formula, space group, functional, result
Cs2K4Fe2O5, C2/m, r²SCAN+U, average Bader volume per Cs atom 35.3 Å3; average Bader volume per K atom 19.8 Å3; average Bader volume per Fe atom 16.4 Å3; average Bader volume per O atom 18.6 Å3
CoIrSb2, P-3m1, r²SCAN, "normalized volume derivative of the magnetic moment, (V/M)(dM/dV) 15.9; bulk modulus B 119 GPa"